Calculated properties

| crystal | symmetry | system | theory | remark | result |
|---|---|---|---|---|---|
| amorphous InGaZnO4 with an amorphous SiO2 overlayer | - | Ga atom (bonded to 4 O at 1.82 to 1.95 Å; 3.2 Å from the defect's centre; 3.3 Å into the amorphous InGaZnO4 from the interface) at an O vacancy with 2 N in place of 2 O beside it (charge +2; 1.1 Å into the amorphous InGaZnO4 from the interface) in a stack | r2SCAN ΔSCF on HSE06 geometries | atoms' shifts narrowly missed their lab check; one small model of the interface; includes a wider rearrangement of the stack; an unsure alignment | XPS binding-energy shift of Ga 2p from the same atom's defect-free value 0.80 eV |
| fluorinated anatase TiO2(101) slab with F densities of 5.2 nm⁻² (terminal) and 5.2 nm⁻² (bridging) | - | O atom (in Cl2MoO2; bonded to Mo) of reacted MoO2Cl2 (turned into Cl2FMoO2 (with F from the slab, on F and Ti)), 0.86 nm⁻² coverage | r2SCAN ΔSCF on r2SCAN+rVV10 geometries | its lab check passed, but had no case like this; other products may be lower | O 1s core-level binding energy (CLBE, from the surface's pre-adsorption vacuum level, aligned to one measured peak) 538.59 eV; XPS chemical shift of O 1s from the substrate component 1.25 eV; initial-state contribution to the O 1s core-level shift relative to the substrate peak 0.94 eV; core-hole screening contribution to the O 1s BE shift relative to the substrate signal 0.31 eV |
| ordered Hf0.5Zr0.5O2 | Pc | platinum substituting for hafnium (Pt_Hf), polar orthorhombic phase, Hf and Zr in alternate (001) planes, charge +1, spin 1/2, about C1 symmetry, nucleus: O with 2 Zr at 2.05 to 2.15 Å and 1 Hf at 2.14 Å, 2.9 Å from the atom with the most spin | r2SCAN on HSE06 geometries | - | ¹⁷O NQCC 2.04 MHz; Voronoi atomic spin population ρ 0.013 electrons |
| amorphous indium-gallium oxide (1:1 In:Ga) | - | O atom (neighbours Ga at 1.80 Å (which has 4 O), In at 2.05 Å (5 O), In at 2.21 Å (6 O)), defect-free, melt-quenched sample 8 | LAK ΔSCF on r2SCAN geometries | not checked against measurements; a learned potential made the glass | O 1s BE shift vs. mean O BE of the defect-free film -0.01 eV |
| hydroxylated wz-ZnO(0001) (5.6 μ-OH nm⁻²) | - | intact adsorbed SiMe2(NMe2)2, 0.92 nm⁻² coverage | r2SCAN on r2SCAN+rVV10 geometries | the slab has an unscreened polarization field; a bond of the surface opens | ΔVL on adsorption with respect to the adsorbate-free substrate 1.00 eV |
| hydroxylated m-HfO2(-111) surface with 2.3 nm⁻² terminal and 2.3 nm⁻² bridging OH | - | reaction O-H* + MgCp2 → O-Mg(C5H5)* + CpH (first ligand exchange), 1.31 nm² supercell | r2SCAN+rVV10 | this method missed its lab check on barriers; a higher saddle may lie on the way; a lower path may exist; other bonds change too | transition-state energy relative to the separated reactants -1.06 eV; activation barrier for the reverse reaction, starting from the adsorbed products 0.94 eV |
| zinc selenide ZnSe | - | tin substituting for zinc (Sn_Zn), charge +2, atom: Se with 3 Zn at 2.55 Å and 1 Sn at 2.56 Å, 2.6 Å from the defect | PBEsol ΔSCF on r2SCAN geometries | such values missed their lab check, which had only other elements | Se 3d BE shift vs. pristine crystal 1.14 eV |
| the gas-phase abstraction Mo((CH3)3CN)2(N(CH3)2)2 + CH3 → Mo((CH3)3CN)2(CH3NCH2)(N(CH3)2) + CH4 | - | - | transition-state theory with Eckart tunneling on PW6B95-D3(BJ)//ωB97X-D3(BJ) | not checked against measurements | log₁₀ of the second-order rate constant (cm³ molecule⁻¹ s⁻¹) in the infinite-pressure limit at 100 °C -16.1; log₁₀ of the second-order rate constant (cm³ molecule⁻¹ s⁻¹) in the infinite-pressure limit at 200 °C -15.6; log₁₀ of the second-order rate constant (cm³ molecule⁻¹ s⁻¹) in the infinite-pressure limit at 300 °C -15.2; log₁₀ of the second-order rate constant (cm³ molecule⁻¹ s⁻¹) in the infinite-pressure limit at 400 °C -15.0 |